First-principles data

* Li-Pd-Pt-Ga compound LiPdPtGa (I-4m2, tetragonal): r2SCAN meta-GGA reflectance (450 nm) 54 %, reflectance (550 nm) 61 %, reflectance (633 nm) 66 %, reflectance (650 nm) 66 %
* rock-salt SbTb: r2SCAN+rVV10 reflectance (450 nm) 38 %, reflectance (550 nm) 38 %, reflectance (633 nm) 39 %, reflectance (650 nm) 39 %
* CaMgZn (P21/c): r2SCAN meta-GGA reflectance (450 nm) 69 %, reflectance (550 nm) 77 %, reflectance (633 nm) 79 %, reflectance (650 nm) 79 %
* titanium cobalt nickel germanide (TiCoNiGe) (F-43m, cubic): r2SCAN meta-GGA reflectance (450 nm) 48 %, reflectance (550 nm) 46 %, reflectance (633 nm) 40 %, reflectance (650 nm) 41 %
* Ni-Cu-Zn compound Ni<sub>2</sub>Cu<sub>2</sub>Zn (C2/m, monoclinic): r2SCAN meta-GGA reflectance (450 nm) 56 %, reflectance (550 nm) 58 %, reflectance (633 nm) 62 %, reflectance (650 nm) 62 %
* Ca-Ir-Ga compound CaIr<sub>2</sub>Ga<sub>2</sub> (I4/mmm, tetragonal): r2SCAN meta-GGA reflectance (450 nm) 49 %, reflectance (550 nm) 45 %, reflectance (633 nm) 55 %, reflectance (650 nm) 56 %
* CaNi2Zn9 (P6/mmm): r2SCAN meta-GGA reflectance (450 nm) 60 %, reflectance (550 nm) 62 %, reflectance (633 nm) 56 %, reflectance (650 nm) 56 %
* Ti-Ag-Au compound Ti<sub>2</sub>AgAu (Pmma, orthorhombic): r2SCAN meta-GGA reflectance (450 nm) 45 %, reflectance (550 nm) 62 %, reflectance (633 nm) 64 %, reflectance (650 nm) 64 %
* Ca-Rh-In compound CaRh<sub>2</sub>In<sub>2</sub> (P4/mbm, tetragonal): r2SCAN meta-GGA reflectance (450 nm) 42 %, reflectance (550 nm) 45 %, reflectance (633 nm) 51 %, reflectance (650 nm) 52 %
* strontium nickel rhodium oxide (Sr<sub>4</sub>NiRh<sub>3</sub>O<sub>12</sub>) (Im-3m, cubic): r2SCAN+U reflectance (450 nm) 25 %, reflectance (550 nm) 41 %, reflectance (633 nm) 37 %, reflectance (650 nm) 38 %
* Ba2SnGeN (P21/m): r2SCAN+rVV10 reflectance (450 nm) 34 %, reflectance (550 nm) 38 %, reflectance (633 nm) 35 %, reflectance (650 nm) 35 %
* La-Sn compound LaSn<sub>4</sub> (Imma, orthorhombic): r2SCAN meta-GGA reflectance (450 nm) 67 %, reflectance (550 nm) 70 %, reflectance (633 nm) 72 %, reflectance (650 nm) 73 %